DFT results

- Ba2Hf3O8 (space group C2/m, monoclinic): PBE0 atomic volume 16.4 A^3/atom
- Y2CuGe4O12 (space group P-1, triclinic): Boltzmann equation in r2SCAN wave-like tunneling fraction of the lattice thermal conductivity at 300 K from the Boltzmann transport equation with r2SCAN 11.00 %, mean relative phonon linewidth at 300 K (BTE, r2SCAN) 2.10 %